DFT results

formula; theory; D_ZFS [MHz]; rhombic ZFS parameter [MHz]; C-13 Fermi contact constant A_FC at C1 [MHz]; electron–nuclear dipolar coupling b for the ¹³C nucleus at C1 [MHz]
NV⁻ in diamond at (+0.6, +0.6, 0)% strain; VASP (PBE); 2872; 0.551; 92.9; 26.5